First-principles data

crystal & symmetry & case & theory & remark & result \\
\hline
amorphous In-Ga-Zn oxide (In:Ga:Zn = 2:3:1) & - & O atom (bonded to 3 In and 1 Zn; 3.37 Å from the defect) at an O vacancy holding two H (charge 0; as two H on metals; the missing O was bonded to 1 In and 2 Ga; nearest metals In at 1.9 Å, Ga at 2.0 Å, Ga at 2.5 Å, Ga at 3.2 Å and Ga at 3.6 Å) & LAK on r2SCAN geometries & such values missed their lab check; a learned potential made the glass; includes a lasting rearrangement of the glass & quadrupole coupling C_Q of ¹⁷O 2.61 MHz \\
β-phase Ga2O3 (C2/m) doped on Ga sites to Ta/(Ta + Ga) = 2.5 at.% (9.5×10²⁰ Ta atoms/cm³) & - & periodic array of neutral dopants, site beside 6 O, at the undoped r2SCAN lattice, site symmetry m, no spin-orbit coupling & TASK on r2SCAN geometries & not checked against measurements & Fermi level above the conduction band edge (undoped host with as many electrons in jellium) 0.976 eV \\
amorphous indium-gallium oxide (1:5 In:Ga) & - & O atom (bonded to 3 Ga; 2.64 Å from the defect) at interstitial H (charge +1; as a hydroxyl; nearest metals Ga at 2.4 Å, Ga at 2.5 Å, Ga at 2.7 Å, Ga at 2.7 Å and In at 3.5 Å) & HSE06 on r2SCAN geometries & such values missed their lab check; a learned potential made the glass; includes a lasting rearrangement of the glass & quadrupole coupling C_Q of ¹⁷O 5.40 MHz \\
SiO2 on the Si3N4 substrate & - & N atom (bonded to 2 Si at 1.61 Å with an angle of 122°; 3.3 Å from the defect's centre; 6.4 Å into the amorphous Si3N4 from the other interface) at interstitial Si (charge -2; 5.8 Å into the amorphous Si3N4 from the interface) in a stack & r2SCAN ΔSCF on HSE06 geometries & atoms' shifts narrowly missed their lab check; one small model of the interface; includes a wider rearrangement of the stack; a bond of the stack has broken & core-level N 1s binding-energy shift (relative to the mean line inside the amorphous Si3N4 without the defect) -3.31 eV \\
chlorinated rutile TiO2(110), with 2.6 terminal Cl and 2.6 bridging Cl per nm² & - & O atom (bonded to Ru, and to Ti of the surface; one of 2 alike) of intact adsorbed RuO4, coverage 0.87 per nm² & r2SCAN ΔSCF on r2SCAN+rVV10 geometries & its lab check passed, but had no case like this; less sure, as electrons probably drifted into a level that the hole pulls down & core-level O 1s binding energy (from the vacuum level of the adsorbate-free surface, calibrated to one measured line) 538.11 eV; core-level O 1s binding-energy shift (relative to the substrate's own line) 1.53 eV; final-state (screening) part of the O 1s shift (relative to the substrate's own line) -0.61 eV \\
CH3F(ads) → CH3(ads) + F(ads) on Si-terminated Mo5Si3(110) & - & - & optB88-vdW//rev-vdW-DF2 & not checked against measurements & reaction energy (each species adsorbed separately) -1.92 eV \\
zinc-blende gallium arsenide & F-43m, #216 & pair made of a Si-for-As substitution and a Sn-for-Ga substitution, charge 0, C3v symmetry, local vibrational mode: the highest of 2, 2-fold degenerate & r2SCAN & - & harmonic wavenumber 398 cm-1; harmonic wavenumber (64-site cell, one k-point) 403 cm-1; harmonic wavenumber (³⁰Si in place of ²⁸Si at the defect's Si) 387 cm-1 \\
beta-Ga2O3 & C2/m & Be on Ga's site next to Si on Ga's site, charge 0, on the Ga site with 4 O at 1.84 to 1.87 Å, atom: Si with 4 O at 1.64 to 1.67 Å, part of the defect & PBEsol ΔSCF on r2SCAN geometries & such values missed their lab check; the frozen core may make Si's shifts 10 to 20% too large & core-level Si 2p binding-energy shift (relative to Si on Ga's site at charge +1) -0.39 eV \\
(111) surface of aluminum, initially bare, with 21.8 fluorine atoms added per square nanometer & - & recoil ejection of AlF from the surface, kick along the outward normal to the group AlF as a whole with ligands that it shared with its neighbours, which has 3 Al-Al, 5 Al-F and 1 F-Al bonds to the surface and whose Al lies 1.01 Å below the highest atom, 0.83 nm² cell at 0 K, one trajectory after a recoil of 12.74 eV, the departing fragment being the kicked atoms with any ligands that hung on them, less any that have broken away & r2SCAN molecular dynamics & - & rise of the departing fragment (at 7.55 fs) 0.53 Å; rise of the departing fragment (at 16.08 fs) 1.05 Å; rise of the departing fragment (at 25.89 fs) 1.55 Å; rise of the departing fragment (at 37.77 fs) 2.06 Å; rise of the departing fragment (at 51.24 fs) 2.52 Å; rise of the departing fragment (at 67.04 fs) 3.02 Å \\
rhombohedral lithium niobate & R3c, #161 & Ir-for-Li substitution & HSE06 & a further charge may be stable & lowest stable charge -4 e \\
amorphous multicomponent oxide with In, Ga and Zn cations in a mole ratio of 1:2:1 & - & Ga atom (neighbours O at 1.80, 1.83 and 1.85 Å; H at 1.65 Å; nearest metal Ga at 2.84 Å; 1.65 Å from the defect) at an O vacancy holding one H (charge 0; as H on metal; the missing O was bonded to 2 Ga and 1 Zn; nearest metals Zn at 1.7 Å, Ga at 1.9 Å, Ga at 1.9 Å, Ga at 3.1 Å and Zn at 3.3 Å) & HSE06 on r2SCAN geometries & not checked against measurements; a learned potential made the glass; it may ionize in a larger cell; this method's Ga and In couplings were 30 to 70% too small in two measured radicals; the isotropic part lacks core polarization; this form is never the stable one in HSE06 & isotropic ⁶⁹Ga hyperfine coupling 448 MHz; principal ⁶⁹Ga hyperfine value (smallest in size) 422 MHz; principal ⁶⁹Ga hyperfine value (middle in size) 422 MHz; principal ⁶⁹Ga hyperfine value (largest in size) 499 MHz \\
chlorine substituting for oxygen in amorphous indium zinc oxide with In:Zn = 2:1 & - & - & HSE06 (relaxed in HSE06) & a learned potential made the glass; not checked against measurements; the sites that gave a value needn't be typical & standard deviation over sites of the reaction energy of filling the O vacancy (from ½Cl2, charge 0 when empty and +1 when filled, Fermi level at the conduction band minimum) 0.26 eV \\
aqueous Si–N bond cleavage in Si(NH2)2(OH)-NHSiH3 (Si3N4 cluster model) by H2O with the assistance of HF & - & 3 further explicit waters, etchant at 1 mol/L, associative path & LC-ωPBE-D3(BJ)/SMD//B3LYP-D4 & this method missed its lab check; the change with temperature is unreliable; probably overstates the barrier, as another protonated group would leave first; ωB97M-V's Si-N barriers are far below those from measured etch rates & log10 of the Eyring rate per bond in s⁻¹ (80 °C, 1 mol/L of etchant) 2.1 \\
inward diffusion of N at the Si-terminated C49-TiSi2(021) surface & - & axes a < c < b, 1.2 N atoms/nm², from its most stable site up to 2.37 Å deep to that 2.37 to 4.73 Å deep & BEEF-vdW + harmonic transition-state theory on rescaled rev-vdW-DF2 geometries and vibrations & not checked against measurements; the real surface would probably be partly covered by its own adatoms & log10 of the rate constant in s⁻¹ (200 °C) -3.4; log10 of the rate constant in s⁻¹ (300 °C) -0.5; log10 of the rate constant in s⁻¹ (400 °C) 1.5 \\
Al3Hf & I4/mmm, #139 & freestanding 0.66-nm-thick (001)-oriented thin film, D022 structure, 3 atomic layers, both faces Al-terminated, 300 K, current along [010] & r2SCAN & not checked against measurements & ballistic conductance per width 5.02 G₀/nm; ballistic conductance per cross-sectional area 0.586 ×10¹⁵ S/m²; ratio to the bulk's ballistic conductance per area 1.12; ratio to the bulk's conductivity (at the same constant relaxation time) 0.913 \\
bare monoclinic ZrO2(-111) & - & surface O atom (bonded to 3 Zr, and to Si of the adsorbate; 0.7 Å below the adsorbate-free surface's top heavy atom) beside intact adsorbed SiH2(NEt2)2, coverage 0.75 per nm² & r2SCAN on r2SCAN+rVV10 geometries & - & Bader charge of O (ground state) -1.51 e; Bader charge of O (with the core hole, counting its charge) -0.92 e \\
C on O's site with added H near the interface of amorphous Al2O3 on β-Ga2O3(-201) & - & 3.4 Å into the β-Ga2O3 from interface 1 & HSE06 & one site in one model; the passivant doesn't stay bonded at the defect & net spin moment (charge state +5) 0.00 μB \\
a-TiSi2O6 & - & reaction Si-O + NH3 → Si-NH2 + H-O of one molecule with one Si-O bond, at one 1.66 Å bond picked for a low transition state, with the attacked Si bonded to 4 O, and the leaving O to 1 Si and 1 Ti at an angle of 142° to the bond & PBE0-D3(BJ) on r2SCAN+rVV10 geometries & a learned potential made the glass; the highest of 2 saddles & calculated gap of the cell at Γ (at the transition state) 5.82 eV \\
reaction of H2SO5 with Si(OH)F-Si in aqueous solution (Si-Si bond oxidation, (100)-like edge of a Si10 cage cluster capped with H) & - & 3 further explicit waters, etchant at 1 mol/L, its parts already together, multistep oxidation & ωB97M-V/C-PCM//B3LYP-D4 & this method missed its lab check; the change with temperature is unreliable; a lower path may exist & log10 of the Eyring rate per bond in s⁻¹ (80 °C, 1 mol/L of preassociated etchant) -2.5; log10 of the Eyring rate per bond in s⁻¹ (130 °C, 1 mol/L of preassociated etchant) -1.9 \\
RuH(PF3)3(ads) → Ru(PF3)3(ads) + H(ads) on RuAl(110) with mixed Al/Ru termination & - & - & optB88-vdW//rev-vdW-DF2 & this method puts whole depositions too far uphill & reaction energy (each species adsorbed separately) -0.20 eV \\
SiH2 on the Si-terminated (110) surface of Mo3Si precovered with 4.4 Cl/nm² & - & 1.35 nm² cell & r2SCAN+rVV10//rev-vdW-DF2 & the same calculation in rev-vdW-DF2 missed its lab check on clean surfaces & formation energy (against SiH4(g) and H2(g)) -1.30 eV; change in adsorption energy from the clean surface (positive if weaker) -0.26 eV \\
amorphous indium-gallium oxide (3:1 In:Ga) & - & O atom (bonded to 3 In and 1 Ga at 1.88 to 2.33 Å), defect-free, quenched sample 5 & r2SCAN with semicore states & such values missed their lab check; a learned potential made the glass & quadrupole coupling C_Q of ¹⁷O -2.32 MHz \\
near-interface Si dangling-bond defect backed by one Si and two O in SiO2 on Si(110) & - & 1.4 Å into the amorphous SiO2 from interface 1, total charge 0, reaction: Si-H + NH3 → Si-NH2 + H2 & HSE06 & one path at one site in one model; an end point may not be fully relaxed; not checked against measurements & energy of the final state relative to the neutral passivated site alone and NH3 in the gas -0.11 eV \\
SiO2 (amorphous, surface OH: 4.1 nm⁻²) & - & band of the O-H stretch of hydrogen-bonded OH bonded to Si (the lower in wavenumber of 2 such; one mode per cell) at the reacting site after the step (O)2Hf(NEtMe)2* + H2O → (O)2Hf(NEtMe)(OH)* + HNEtMe (earlier: Hf(NEtMe)4 binds at O-H and loses NEtMe as HNEtMe, then the grafted group loses NEtMe as HNEtMe to another O-H), 1.5 nm² cell & PBEsol & not checked against measurements; one small patch, and a learned potential made the glass; the product may have lower forms & infrared intensity (per cell, field normal to the surface) 0.1 km/mol \\